C2H5* → CH3CH* + H* on Co/Si-terminated CoSi2(110) by r2SCAN+rVV10//rev-vdW-DF2 (remark: not checked against measurements) => surface reaction energy ΔE, each adsorbate in its own cell -0.23 eV
a-Si2N2O surface with 1.7 NH2 nm⁻², 3.4 OH nm⁻² and 3.4 NH nm⁻², reaction Ru(tmm)(CO)3 → Ru(tmm)(CO)2* + CO (Ru(tmm)(CO)3 = tricarbonyl(trimethylenemethane)ruthenium) at a full inhibitor layer of (dimethylamino)trimethylsilane (bound by SiMe3(NMe2) + H* → SiC3H9* + C2H7N; 2.5 per nm²), lateral cell area: 1.18 nm² by rev-vdW-DF2//r2SCAN+rVV10 (remark: not checked against measurements; a spectator ligand has slipped on or left its metal; its edge-sharing tetrahedra may be unusually reactive; one patch of a glass that a learned potential made; the slab has a lower form) => ΔE, separated reactants → adsorbed products 2.29 eV, net reaction energy with reactants and products at infinite separation 2.41 eV
elementary step AlH(CH3)2I* + * → AlH(CH3)2* + I* on Al3Ti(110) with Al termination by RPBE//rev-vdW-DF2 (remark: this method puts whole depositions too far uphill; a bond is so stretched that an adsorbate may be little more than its pieces) => surface reaction energy ΔE, each adsorbate in its own cell -0.17 eV
C2H4(a) → CH2CH(a) + H(a) on the Mo(321) facet by optB88-vdW//rev-vdW-DF2 (remark: not checked against measurements) => surface reaction energy ΔE, each adsorbate in its own cell -0.49 eV
CH3_ad → CH2_ad + H_ad on Ir(111) with a pre-existing CH3 adlayer of density 7.8 nm⁻², simulation cell of 1.03 nm² in the surface plane by rev-vdW-DF2 (remark: not checked against measurements; the layer rearranges into a higher form than its reference, and a lower one may exist; an adsorbed state may be short-lived) => surface reaction energy ΔE, each adsorbate in its own cell 0.00 eV
CH3CCHC* → CH2CCHC* + H* on Co/Si-terminated CoSi(100) by r2SCAN+rVV10//rev-vdW-DF2 (remark: not checked against measurements; the slab's lower magnetic state isn't used) => surface reaction energy ΔE, each adsorbate in its own cell 0.50 eV
acac* → CH3CCHC(CH3)O* + O* on Al/Ir-terminated IrAl(110), acac: acetylacetonate by optB88-vdW//rev-vdW-DF2 (remark: not checked against measurements) => surface reaction energy ΔE, each adsorbate in its own cell -0.31 eV
amorphous MoO3 with 4.1 OH per nm² (a model of molybdenum's native oxide), reaction O-H* + Hf(OtBu)4 → O-Hf(OtBu)3* + tBuOH (Hf(OtBu)4 = tetrakis(tert-butoxo)hafnium), 1.46 nm² cell by rev-vdW-DF2//r2SCAN+rVV10 (remark: not checked against measurements; a structure isn't fully relaxed; one patch of a glass that a learned potential made) => net reaction energy with reactants and products at infinite separation -0.98 eV
fluorine-passivated α-Al2O3(0001) with 15.3 fluorine atoms per nm², ligand transfer F* + Al(CH3)3 → CH3* + AlF(CH3)2, which hands CH3 to a top Al atom (originally bonded to 3 O and 3 F), lateral cell area of 1.37 nm² by HSE06-D3(BJ)//r2SCAN+rVV10 (remark: not checked against measurements; a surface atom is also pulled from its site) => energy of reaction from the isolated reactants to the adsorbed products, without desorption 0.31 eV
amorphous Ta2O5 with 4.7 OH per nm², reaction O-H* + HfCl4 → O-HfCl3* + HCl, 1.27 nm² cell by r2SCAN+rVV10 (remark: not checked against measurements; one patch of a glass that a learned potential made; the slab has a lower form) => ΔE, separated reactants → adsorbed products -1.77 eV
MoO(NH2)(ad) → MoO(NH)(ad) + H(ad) on β-Mo2N(001) (Mo/N-terminated) by r2SCAN+rVV10//rev-vdW-DF2 (remark: this method puts whole depositions too far uphill) => surface reaction energy ΔE, each adsorbate in its own cell 0.03 eV
bare Cu(111) surface, reaction Ru(EtCp)2 → C14H17Ru* + H* (by C-H scission; Ru(EtCp)2 = bis(ethylcyclopentadienyl)ruthenium) at a full inhibitor layer of pyridine (bound by pyridine → C5H4N* + ½ H2; 4.7 per nm²), less one molecule per cell,, lateral cell area: 1.48 nm² by optB88-vdW//r2SCAN+rVV10 (remark: not checked against measurements) => ΔE, separated reactants → adsorbed products 0.64 eV
reaction CH2CHCHCH2* + O* → CH2CHCHCH* + OH* on the Ru(0001) surface by rev-vdW-DF2 (remark: not checked against measurements) => surface reaction energy ΔE, each adsorbate in its own cell 0.42 eV
bare W(110) surface, reaction MoOF4 → MoF4* + O* at a full inhibitor layer of acetylacetone (enol) (bound by Hacac → C5H7O2* + ½ H2; 2.7 per nm²), lateral cell area: 1.48 nm² by optB88-vdW//r2SCAN+rVV10 (remark: not checked against measurements) => ΔE, separated reactants → adsorbed products -0.88 eV
hydroxylated monoclinic ZrO2(-111) facet bearing 4.5 bridging OH groups per square nanometer, reaction O-H* + Hf(NMe2)4 → O-Hf(NMe2)3* + HNMe2 (Hf(NMe2)4 = tetrakis(dimethylamido)hafnium) at a full inhibitor layer of butanal (bound by butanal + H* → C4H9O*; 3.0 per nm²), lateral cell area: 1.33 nm² by optB88-vdW//r2SCAN+rVV10 (remark: not checked against measurements; the separated products may be too high) => net reaction energy with reactants and products at infinite separation -1.02 eV
amorphous SiO2 surface bearing 4.1 OH groups per nm², reaction OH* + iPrOH → OiPr* + H2O (iPrOH = isopropanol), lateral cell area: 1.45 nm² by ωB97M-V//r2SCAN+rVV10 with a CCSD(T) cluster correction (remark: not checked against measurements; one patch of a glass that a learned potential made; the slab has a lower form) => net reaction energy with reactants and products at infinite separation -0.19 eV
otherwise H-covered Si(001)-2×1, reaction C2H5* → H* + C2H4(g) (β-hydride elimination; the group's β H atom goes to the Si atom that bore the alkyl) at the two atoms of one dimer (Si-C2H5 and Si-H), 2.36 nm² cell by HSE06-D3(BJ)//r2SCAN+rVV10 (remark: not checked against measurements) => energy of reaction to the separated products 1.77 eV, ΔE(ads. products), pre-desorption reaction energy 1.57 eV, energy of desorption of the gaseous product 0.20 eV
bare amorphous HfO2, etch step F2(g) → 2 F (together on 1 Hf) (F2 breaking its F-F bond), 1.19 nm² cell by HSE06-D3(BJ)//r2SCAN+rVV10 (remark: not checked against measurements; one patch of a glass that a learned potential made) => reaction energy from the separated reactants to the product -3.70 eV
CH3CC* → CH2CC* + H* on Al/Co-terminated CoAl(110) by optB88-vdW//rev-vdW-DF2 (remark: not checked against measurements) => surface reaction energy ΔE, each adsorbate in its own cell 0.16 eV
amorphous Si3N4 with 4.3 NH2 and 4.3 NH per nm², reaction N-H* + PH2(tBu) → N-PH(tBu)* + H2 (PH2(tBu) = (tert-butyl)phosphine), 1.16 nm² cell by ωB97M-V//r2SCAN+rVV10 with a CCSD(T) cluster correction (remark: not checked against measurements; its edge-sharing tetrahedra may be unusually reactive; one patch of a glass that a learned potential made; the slab has a lower form) => ΔE, separated reactants → adsorbed products -0.20 eV, net reaction energy with reactants and products at infinite separation -0.10 eV, energy required to desorb the gaseous product 0.10 eV
TiSi2(131) surface step SiH2I(ad) → SiH2(ad) + I(ad) (Strukturbericht C54, Si/Ti-terminated, cell edges a < b < c) by RPBE//rev-vdW-DF2 (remark: not checked against measurements) => surface reaction energy ΔE, each adsorbate in its own cell -0.81 eV
the reaction Ir(CH2CHCH2)3* + H* → Ir(CH2CHCH2)2* + CH3CHCH2* on Si-terminated IrSi(011) (axes b < a < c) by rev-vdW-DF2 (remark: this method puts whole depositions too far uphill) => surface reaction energy ΔE, each adsorbate in its own cell -1.64 eV
hydrogen-free silicon oxycarbide glass with 9 atomic percent carbon (simulated as Si42C10O64), reaction Si-C + H2O → Si-OH + H-C of one molecule with one Si-C bond, reaction at Si having 2 Si–O and 2 Si–C bonds, cleaving a representative 1.89 Å bond to C that is 4-fold coordinated by Si at 84°, 103° and 112° to the cleaved bond by r2SCAN+rVV10 (remark: this method missed its lab check on reaction energies; the glass is a bond-switching model) => reaction energy ΔE referenced to the isolated molecule and the bare glass, negative if favorable -0.29 eV
N(CH3)2 ligand loss, Al(N(CH3)2)(C2H5)2* → Al(C2H5)2* + N(CH3)2*, on the Al/Sc-terminated (111) face of Al3Sc by r2SCAN+rVV10//rev-vdW-DF2 (remark: this method puts whole depositions too far uphill) => surface reaction energy ΔE, each adsorbate in its own cell 0.21 eV
reaction Pt(CH3)3(Cp)* → Pt(CH2)(CH3)2(Cp)* + H* on Si-terminated PtSi(011) (axes b < a < c) by RPBE//rev-vdW-DF2 (remark: this method puts whole depositions too far uphill) => surface reaction energy ΔE, each adsorbate in its own cell -1.51 eV
decomposition of surface-bound SiClN(CH3)2 to SiN(CH3)2* and Cl* on Ru/Si-terminated CsCl-type RuSi (110) by RPBE//rev-vdW-DF2 (remark: not checked against measurements) => surface reaction energy ΔE, each adsorbate in its own cell 0.38 eV
AlF3(a) → AlF2(a) + F(a) on the Rh(211) facet by RPBE//rev-vdW-DF2 (remark: this method puts whole depositions too far uphill) => surface reaction energy ΔE, each adsorbate in its own cell 0.42 eV
the reaction SiH2N(CH3)2* → SiHN(CH3)2* + H* on Ni-terminated δ-Ni2Si(100) (axes b < a < c) by r2SCAN+rVV10//rev-vdW-DF2 (remark: not checked against measurements) => surface reaction energy ΔE, each adsorbate in its own cell 0.31 eV
reaction Ta(N(CH3)2)2* → Ta(CH3NCH2)(N(CH3)2)* + H* on N-terminated ε-TaN(10-11) by rev-vdW-DF2 (remark: this method puts whole depositions too far uphill) => surface reaction energy ΔE, each adsorbate in its own cell -0.95 eV
reaction Ti(N(CH3)2)2* → Ti(N(CH3)2)* + N(CH3)2* on N/Ti-terminated TiN(100) by RPBE//rev-vdW-DF2 (remark: this method puts whole depositions too far uphill) => surface reaction energy ΔE, each adsorbate in its own cell 1.49 eV
otherwise uncovered (10-10) surface of GaN, reaction CH3* + H* → CH4(g) (recombinative desorption) at two top atoms that surface each other across a trough (Ga-CH3 and N-H), 1.32 nm² slab cell by ωB97M-V//r2SCAN+rVV10 (remark: not checked against measurements) => energy of reaction to the separated products 1.18 eV, ΔE(ads. products), pre-desorption reaction energy 0.90 eV, energy of desorption of the gaseous product 0.28 eV
elementary step SiHF* + * → SiF* + H* on Mo3Si(110) with Si termination by RPBE//rev-vdW-DF2 (remark: not checked against measurements) => surface reaction energy ΔE, each adsorbate in its own cell 0.31 eV